- amorphous SiO₂ bearing 4.1 OH groups per square nanometer, C atom (in C3H7ClSi; bonded to 2 H and 2 C) of the adsorbed product of the step O-H* + O-Si(nPr)Cl2* → (O)2Si(nPr)Cl* + HCl (earlier: Si(nPr)Cl3 binds at O-H and loses Cl as HCl), surface concentration Γ = 0.69 nm⁻²: PBEsol ΔSCF on r2SCAN+rVV10 geometries (remark: not checked against measurements; one small patch, and a learned potential made the glass; the surface is metastable, as it has a lower form; the product may have lower forms) core-level C 1s binding-energy shift (relative to C bonded to 2 H and 2 C in gaseous Si(nPr)Cl3) -0.56 eV
- gaseous SiH2=NH, name: silanimine: PBE0-D3(BJ)//ωB97X-D3(BJ) vertical ionization potential 9.80 eV, adiabatic ionization energy 9.05 eV
- the reaction CH2CH2OH* → CH2CHOH* + H* on Ru(0001): harmonic transition-state theory on rev-vdW-DF2 (remark: this method missed its lab check on barriers) log10(kf/s⁻¹) at 200 °C 9.6, log10(kf/s⁻¹) at 300 °C 10.2, log10(kf/s⁻¹) at 400 °C 10.6, log10 of the reverse rate constant in s⁻¹ at 300 °C, per site at unit coverages 5.8
- O interstitial in amorphous In-Ga-Zn-O (In:Ga:Zn = 4:1:1), at a site where it rests at charge 0 as a peroxide ion, with O bonded to Ga at 1.89 Å, In at 2.26 Å, and O bonded to Zn at 1.98 Å, In at 2.21 Å, Ga at 2.21 Å: HSE06 (relaxed in HSE06) (remark: a learned potential made the glass; not checked against measurements, and a related check on crystals missed; the RPA puts such levels lower in energy; one site in one model; includes a lasting rearrangement of the glass) (0/2-) defect level below the bottom of the conduction band 1.08 eV
- TiCl4 adsorbed on amorphous InGaZnO4 with 6.9 OH per nm², coverage 0.86 per nm², intact: r2SCAN+rVV10 (remark: one small patch, and a learned potential made the glass; the surface is metastable, as it has a lower form; a bond of the surface opens) distortion energy of the surface on adsorption 3.82 eV, distortion energy of the adsorbate, E_dist,ads 3.07 eV, interaction term of the adsorption energy, with adsorbate and surface in their deformed geometries -9.24 eV, nonlocal dispersion contribution to the adsorption energy -0.50 eV, adsorption-induced change in zero-point energy 0.03 eV, highest harmonic ν̃ of the adsorbate 904 cm⁻¹
- single Pt atom on freestanding 1T-ZrS₂ monolayer with one S vacancy in the top S layer, at the site where it settles coming from above: r2SCAN+rVV10 (remark: this method missed its lab check) out-of-plane position relative to the sheet center plane 1.54 Å
- a-In–Ga–Zn–O with cation ratio In:Ga:Zn = 1:2:1, O atom (bonded to 1 In, 1 Ga and 1 Zn; 3.33 Å from the defect) at an O vacancy (charge 0; the missing O was bonded to 1 In, 2 Ga and 1 Zn; nearest metals Ga at 1.6 Å, In at 1.7 Å, Ga at 2.1 Å, Zn at 2.5 Å and Zn at 3.6 Å): r2SCAN (remark: such values missed their lab check; a learned potential made the glass) ¹⁷O quadrupole coupling constant (C_Q) 4.61 MHz, EFG tensor asymmetry 0.44
- NH₂N* → NH₂* + N* on Ir(111): rev-vdW-DF2 (remark: not checked against measurements) reaction energy for separately adsorbed reactants and products -1.06 eV